Computed values

When TiHf2GeO8 (Cm) (ε_biax = -0.5% in the (001) plane) is calculated with r²SCAN, the unit-cell parameter a is 12.48 Å, the lattice constant b is 3.828 Å, the c-axis length is 6.753 Å, the crystallographic density D_x is 6.517 g/cm^3, the average nearest-neighbor distance ⟨d_NN⟩ is 1.892 Å and the minimum distance from O to its nearest neighbors is 1.743 Å.